{"compound": "tetragonal GaTaO4", "space_group": "I41md", "method": "r2SCAN", "bulk modulus B [GPa]": 233}
{"compound": "V2W4Mo3", "space_group": "P-3m1", "method": "r2SCAN", "bulk modulus B [GPa]": 279}
{"compound": "orthorhombic Zr6FeNi", "space_group": "Amm2", "method": "r2SCAN", "bulk modulus B [GPa]": 100}
{"compound": "triclinic Cu3TaNbO8", "space_group": "P1", "method": "r2SCAN", "bulk modulus B [GPa]": 122}
{"compound": "monoclinic Mg2Pd4Ag3", "space_group": "C2/m", "method": "r2SCAN", "bulk modulus B [GPa]": 121}
{"compound": "monoclinic Sr6Ge2N", "space_group": "P21/c", "method": "r2SCAN", "bulk modulus B [GPa]": 26}
{"compound": "tetragonal FeNi2ZnN", "space_group": "P4/mmm", "method": "r2SCAN", "bulk modulus B [GPa]": 195}
{"compound": "monoclinic BaNi(PO4)2", "space_group": "C2/m", "method": "r²SCAN+U", "bulk modulus B [GPa]": 79}
{"compound": "monoclinic YZrNi2", "space_group": "P21/m", "method": "r2SCAN", "bulk modulus B [GPa]": 106}
{"compound": "La5P4S", "space_group": "I4/mmm", "method": "r²SCAN+rVV10", "bulk modulus B [GPa]": 80}
{"compound": "tetragonal Hf3Fe2Pd", "space_group": "P4/mmm", "method": "r2SCAN", "bulk modulus B [GPa]": 153}
{"compound": "orthorhombic LaSi3N5", "space_group": "P212121", "method": "r2SCAN", "bulk modulus B [GPa]": 178}